DFT results

| formula | space group | system | method | remark | result |
|---|---|---|---|---|---|
| Heusler TiCo2Al | Fm-3m | In substituting for Al, 1 in 8 | GGA-PBEsol | - | density of states within about 0.4 eV of the Fermi energy 0.574 states/eV per atom; spin polarization near the Fermi level 38.91 %; total magnetization of the cell 7.806 Bohr magnetons; maximum local spin moment 0.628 Bohr magnetons |
| Mg14MnBi | P-6m2 | neutral Mn_Mg (next to 10 Mg and 2 Mn), relative to the pure elements, supercell of 32 atoms | HSE | doubtful: it includes the strain energy of another functional's geometry | E_form 0.24 eV |
| ordered In0.875Ga0.125P0.5As0.5 | Pmm2 | neutral P_As (next to 4 In), relative to the pure elements, supercell of 32 atoms | LDA | doubtful: it includes the strain energy of another functional's geometry | E_form 0.02 eV |
| In5Al2As7 | I-4m2 | Cd_In (site 3 of 3), 1-in-10 replacement | HSE | - | computed maximum bandgap in the neighbourhood of the Fermi energy 0.804 eV; computed gap between the highest occupied and lowest unoccupied levels 0.000 eV |